Calculated properties

[DFT-r2SCAN] Ni8Ta (space group I4/mmm, no. 139): net moment = 0.28 μB per atom
[DFT-r2SCAN] K2CuMnF6 (space group I4/mmm): net moment = 0.40 μB per atom
[DFT-PBE] Cr2NbO6 (space group P312): net moment = 0.56 μB per atom
[DFT-PBE] NiSmSrO4 (space group I4mm, no. 107) (remark: 4f moments left out): net moment = 0.00 μB per atom
[DFT-r2SCAN] SnScTlS3 (space group P3m1, no. 156): net moment = 0.00 μB per atom
[r2SCAN+U] SrTa2O6 (strontium metatantalate) (space group P4/mmm, no. 123): net moment = 0.00 μB per atom
[r2SCAN+rVV10] RbSnAs (space group P63mc): net moment = 0.00 μB per atom
[r2SCAN+rVV10] SnAu2RaTe4 (space group I222, no. 23): net moment = 0.00 μB per atom
[r2SCAN+rVV10] Sr2Rb2NF3 (space group R-3m, no. 166): net moment = 0.00 μB per atom
[DFT-r2SCAN] K2CaC4 (space group Pn-3m): net moment = 0.00 μB per atom
[DFT-r2SCAN] Ba2LaTaO6 (space group P21/c): net moment = 0.00 μB per atom
[DFT-PBE] Al2AuSrSi (space group I4mm, no. 107): net moment = 0.00 μB per atom